Computed values

DFT-r2SCAN run on a-InGaZnO4 (low density, 4.75 g/cc), O atom (neighbours Ga at 1.82 Å (which has 4 O), Zn at 1.86 Å (3 O), Zn at 1.88 Å (3 O); 3.32 Å from the defect) at an O vacancy (charge 0; the missing O was bonded to 1 In, 1 Ga and 1 Zn; nearest metals In at 1.7 Å, Ga at 1.7 Å, Zn at 2.4 Å, Ga at 3.0 Å and Zn at 3.7 Å) (remark: not checked against measurements; a learned potential made the glass; with the core hole its sign may differ) finished: ΔEB(O 1s, initial state) with respect to the pristine-film O average = 0.10 eV, change in the atom's initial-state O 1s binding energy on introducing the defect = 0.28 eV